A Zn-on-Hg substitution (next to 2 Se and 2 Te) in ordered HgS$_{0.25}$Se$_{0.5}$Te$_{0.25}$ [Pmm2] (1/16 substitution) was studied in PBE0 (remark: doubtful), where its calculated largest spacing between adjacent energy levels near the Fermi level equals 0.324 eV and its calculated energy gap between occupied and unoccupied states equals 0.324 eV.

VNb$_{2}$Ti [F-43m] was studied in AM05 (remark: doubtful: it includes the strain energy of another functional's geometry), where its E$_{f}$ equals 0.08 eV per atom.

Within r2SCAN, a neutral Al vacancy (site 1 of 3) in GaAl3B2P6 [C2] (36-atom cell) is found to have an average outward displacement of the defect's nearest neighbors of -0.207 angstrom and a largest displacement magnitude among host-lattice atoms of 0.409 angstrom.

A Pb-on-Mo substitution (site 1 of 2) in beta-MoMgO$_{4}$ (1/4 substitution) was studied in HLE17, where its calculated energy gap between occupied and unoccupied states equals 1.958 eV.

The (10-10) surface of Cu$_{3}$La$_{2}$Si [P6$_{3}$/mmc] (film 14.3 angstroms in thickness) was studied in vdW-DF-cx, where its work function φ equals 1.70 eV.

A Li-on-In substitution in wurtzite InP [P6$_{3}$mc] (1/18 substitution) was studied in vdW-DF2 (remark: doubtful: it includes the strain energy of another functional's geometry), where its substitutional energy equals 0.63 eV.

Ga$_{5}$IrHf [P4/mmm] was studied in SevenNet-l3i5 (machine-learned potential) (remark: doubtful: it relaxed to a cell whose proportions differ from the given one's by over 8%), where its c$_{44}$ equals 18.76 GPa and its Voigt-Reuss-Hill Poisson ratio ν$_{VRH}$ equals 0.417.

A Ga-on-Hg substitution in Zn$_{2}$HgSSe$_{2}$ [P3m1] (1/4 substitution) was studied in MACE-MPA-0 (machine-learned potential), where its substitutional energy equals -0.92 eV.